First-principles data

Compound, Space group, Method, Result
AgZr2Sc, #8, r2SCAN, EFG V_zz (Sc) -1.85 ×10²¹ V/m²; Sc-site field-gradient asymmetry parameter 0.14; magnitude of the Sc quadrupole coupling constant 9.83 MHz; highest Sc NQR frequency 2.10 MHz; EFG V_zz (Ag) -7.63 ×10²¹ V/m²; Ag-site field-gradient asymmetry parameter 0.22
Hf4GeC2Bi, #187, r2SCAN, EFG V_zz (Bi) -45.6 ×10²¹ V/m²; Bi-site field-gradient asymmetry parameter 0.00; magnitude of the Bi quadrupole coupling constant 465 MHz; highest Bi NQR frequency 77.5 MHz
Bi2AgTeO8, #12, r2SCAN, EFG V_zz (Te) -9.76 ×10²¹ V/m²; Te-site field-gradient asymmetry parameter 0.15
BiLa4As2Se, #10, r²SCAN+rVV10, EFG V_zz (Bi) 2.75 ×10²¹ V/m²; Bi-site field-gradient asymmetry parameter 0.65; magnitude of the Bi quadrupole coupling constant 28.0 MHz; highest Bi NQR frequency 4.50 MHz; EFG V_zz (Se) -1.82 ×10²¹ V/m²; Se-site field-gradient asymmetry parameter 0.05
MoK2Cl2F4, #12, r²SCAN+U, EFG V_zz (F) 6.86 ×10²¹ V/m²; F-site field-gradient asymmetry parameter 0.92
TiYN2, #166, r2SCAN, EFG V_zz (N) -0.36 ×10²¹ V/m²; N-site field-gradient asymmetry parameter 0.00; magnitude of the N quadrupole coupling constant 0.176 MHz; highest N NQR frequency 0.132 MHz
SnIr6La12, #204, r2SCAN, EFG V_zz (La) -8.22 ×10²¹ V/m²; La-site field-gradient asymmetry parameter 0.85; magnitude of the La quadrupole coupling constant 41.0 MHz; highest La NQR frequency 8.10 MHz; EFG V_zz (Sn) 0.00 ×10²¹ V/m²
Fe2LaCaGe4, #1, r2SCAN, EFG V_zz (Ca) 0.37 ×10²¹ V/m²; Ca-site field-gradient asymmetry parameter 0.64; magnitude of the Ca quadrupole coupling constant 0.364 MHz; highest Ca NQR frequency 0.075 MHz; EFG V_zz (La) -2.38 ×10²¹ V/m²; La-site field-gradient asymmetry parameter 0.42